HfO2 in Pca21, La on Hf's site next to a vacancy of O, charge 0, spin 1/2, on the O site with 3 Hf at a mean 2.10 Å, about C1 symmetry, nucleus: O with 4 Hf at 2.12 to 2.24 Å, 2.17 Å from the atom with the most spin | HSE06 hybrid DFT (remark: the electron may be partly the host's own) | isotropic hyperfine interaction with the oxygen-17 nucleus: -10.1 MHz | anisotropic ¹⁷O hyperfine coupling constant b (A∥ = a + 2b): -1.16 MHz | electric quadrupole interaction constant eQV_zz/h of O-17: -1.46 MHz | quadrupole asymmetry parameter: 0.25 | spin density integrated over the atom's Voronoi cell: 0.009 electrons | local s-channel spin population (PAW-sphere projection): 0.001 electrons
amorphous SiO2 with 4.1 OH per nm², reaction O-H* + O-WCl5* → (O)2WCl4* + HCl (later ligand exchange; following O-H* + WCl6 → O-WCl5* + HCl; the grafted W is bonded to one O of the surface), 1.45 nm² cell | r2SCAN+rVV10 (remark: this method missed its lab check on barriers; may be largely strain; one patch of a glass that a learned potential made) | forward reaction barrier, Ea,fwd: 1.86 eV | activation energy of the reverse reaction starting from the adsorbed products: 1.35 eV